First-principles data

According to RPBE ΔSCF on r²SCAN+rVV10 geometries, a Br atom (in Br3Ti; bonded to Ti, and to Ir of the surface; one of 2 alike) of reacted TiBr4 (split into Br3Ti (on Ir and O) and Br (on Ir)) on p(2×2)-O/Ir(111) (0.25 ML, fcc hollow) (adsorbed at a surface density of 0.98 × 10¹⁴ per cm²) (remark: its lab check passed, but had no case like this; other products may be lower) has an EB(Br 3d5/2) (EF = 0, calibrated to one experimental line) of 68.28 eV.